Simulation summary

Formula, Theory, Remark, Result
bond scission of adsorbed CCHCHCHC(C)CHC that gives CCHC(C)CHCHCC* and H* on ruthenium (0001), optB88-vdW//rev-vdW-DF2, the same calculation in rev-vdW-DF2 missed its lab check, "intrinsic activation energy of the surface step, from the adsorbed reactant 1.40 eV"
the reaction Al(CH3)Br2* → AlBr2* + CH3* on Al/Sc-terminated Al3Sc(111), optB88-vdW//rev-vdW-DF2, the same calculation in rev-vdW-DF2 missed its lab check, "intrinsic activation energy of the surface step, from the adsorbed reactant 0.93 eV; E_TS − E(gas-phase reactant) -1.01 eV"